Calculated properties

Zr5Co2Ni [I4/mcm] / DFT (r2SCAN) / mean Bader charge (Zr): 1.11 e / mean Bader charge (Co): -1.68 e / mean Bader charge (Ni): -2.16 e